First-principles data

| Formula | Space group | Theory | Absorption of a small sphere in water (400 to 700 nm) [μm²/μm³] | Absorption of a small sphere in water (700 to 1350 nm) [μm²/μm³] |
|---|---|---|---|---|
| AlSc2 | I4/mmm, tetragonal | r2SCAN meta-GGA | 20 | 5.8 |
| Au4LaSr3 | Im-3m, cubic | r2SCAN meta-GGA | 35 | 8.2 |
| MgRuIn | Cmcm | r2SCAN meta-GGA | 14 | 6.1 |
| BaRhBiSb | Cmcm | r2SCAN+rVV10 | 21 | 8.3 |
| Pd2Ag5 | C2/m | r2SCAN meta-GGA | 26 | 5.6 |
| SnLaSb2 | C222_1, orthorhombic | r2SCAN+rVV10 | 13 | 5.5 |
| ZnRhCoV | P4mm, tetragonal | r2SCAN meta-GGA | 8.5 | 3.5 |
| Y6Si2Te3S | C2/m, monoclinic | r2SCAN+rVV10 | 16 | 8.6 |